Computed values

r2SCAN gives MgCuBi (space group P6_3mc, hexagonal) an ε″ (interband, 3 eV) of 18 and an ε″ (interband, 5 eV) of 7.5.

r2SCAN predicts that YGe (space group I41/amd) has an ε″ (interband, 0.5 eV) of 44, an ε″ (interband, 0.75 eV) of 21, an ε″ (interband, 1 eV) of 20, an ε″ (interband, 1.25 eV) of 20, an ε″ (interband, 1.5 eV) of 15 and an ε″ (interband, 2 eV) of 16.

r2SCAN gives LaYPd4Al2 (space group P-6m2, hexagonal) an ε″ (interband, 0.5 eV) of 97, an ε″ (interband, 0.75 eV) of 41, an ε″ (interband, 1 eV) of 26, an ε″ (interband, 1.25 eV) of 14, an ε″ (interband, 1.5 eV) of 11 and an ε″ (interband, 2 eV) of 6.8.

r2SCAN predicts that Sc3Pd4In (space group R-3m, rhombohedral) has an ε″ (interband, 3 eV) of 7.2 and an ε″ (interband, 5 eV) of 14.